Computed values

With transition-state theory on r²SCAN+rVV10 (no better than guessing on published processes), we obtain for the initial uptake of tetrakis(dimethylamido)hafnium with no inhibitor on bare W(110) versus 4H-SiC(0001), with one H on each top Si atom (at 10 Pa precursor) (remark: this method missed its lab check on sticking probabilities; first steps on ideal surfaces, not a film's selectivity; this approach missed its lab check on selectivity; uptake on H-terminated SiC is rough; uptake on W(110) may be too high) a log10 of the uptake rate on W(110) over that on H-terminated SiC (150 °C) of 14.5, a log10 of the uptake rate on W(110) over that on H-terminated SiC (250 °C) of 13.6 and a log10 of the uptake rate on W(110) over that on H-terminated SiC (350 °C) of 12.8.